First-principles data

Task: estimate the r²SCAN molecular dynamics result for the recoil ejection of O from the surface of O/W(110) at a coverage of 21.2 atoms/nm² (outermost O atom with 1 O-W bond to the surface, 9.18 eV recoil along the outward surface normal, 0.85 nm² cell, 0 K, single trajectory).
Answer: height gained by the oxygen atom after 5.41 fs 0.53 Å, height gained by the oxygen atom after 12.45 fs 1.05 Å, height gained by the oxygen atom after 21.87 fs 1.53 Å, height gained by the oxygen atom after 36.22 fs 2.04 Å and height gained by the oxygen atom after 57.03 fs 2.54 Å

Q: What does r²SCAN molecular dynamics give for the recoil ejection of O from the surface of Ru(0001), with a quarter layer of O in hcp hollows (2×2) (13.49 eV recoil of the topmost O atom (3 O-Ru bonds to the surface) at 50° to the outward normal, random open azimuth, 1.01 nm² supercell, 0 K, one trajectory)?
A: The height gained by the oxygen atom after 6.48 fs is 0.51 Å, the height gained by the oxygen atom after 14.29 fs is 1.01 Å, the height gained by the oxygen atom after 25.42 fs is 1.51 Å, the height gained by the oxygen atom after 41.81 fs is 2.02 Å and the height gained by the oxygen atom after 60.58 fs is 2.50 Å.